{"formula": "tetragonal Y3SbTeSe2", "sg": "P4/mmm, No. 123", "xc": "r²SCAN+rVV10", "theoretical density [g/cm3]": 5.31, "cohesive energy of the solid [eV atom⁻¹]": 5.08, "electronic DOS g(EF) [per eV per atom]": 0.032}
{"formula": "Mg2RhB6", "sg": "Pmma", "xc": "DFT-r2SCAN", "total magnetic moment per atom [μ_B/atom]": 0.00}
{"formula": "SrLaAlO4", "sg": "I4mm", "xc": "DFT-r2SCAN", "volume [A^3/atom]": 12.7}
{"formula": "orthorhombic BeThN2", "sg": "Cmc2_1, No. 36", "experiment": "BeThN2 (hexagonal): density = 9.464 g/cm³ (X-ray density)", "xc": "r²SCAN+rVV10", "theoretical density [g/cm3]": 7.97, "cohesive energy of the solid [eV atom⁻¹]": 6.54}
{"formula": "rhombohedral Li3SeCl", "sg": "R3m, No. 160", "xc": "DFT-HSE06", "calculated minimum vertical gap between the valence and conduction bands [eV]": 4.30}
{"formula": "orthorhombic NaTiO(BO3)", "sg": "Pnma, No. 62", "xc": "DFT-r2SCAN", "total magnetic moment per atom [μ_B/atom]": 0.00}
{"formula": "Li2TeO4", "sg": "C2/m", "xc": "DFT-r2SCAN", "energy relative to competing phases [meV/atom]": 36}
{"formula": "orthorhombic NaMgAlF6", "sg": "Imma, No. 74", "xc": "PBEsol, harmonic", "softest optical mode frequency at q = 0 in GGA-PBEsol (negative if unstable) [cm^-1]": 56, "PBEsol maximum zone-center phonon frequency without the nonanalytic term [cm^-1]": 636, "PBEsol frequency of the softest cell-doubling mode (negative values denote imaginary modes) [cm^-1]": 23, "PBEsol frequency of the most unstable phonon mode (negative, or 0 if no mode is unstable) [cm^-1]": 0, "maximum lattice vibrational frequency at the PBEsol level [cm^-1]": 709, "average phonon wavenumber in GGA-PBEsol [cm^-1]": 312}